[LDA] AgCu2Al [R3m]: N(E) within ~0.2 eV of EF = 0.272 states/eV per atom
[PBEsol] YSc5N6 [No. 47], (001) in-plane biaxial strain of +1.6%: V/N = 12 Å^3/atom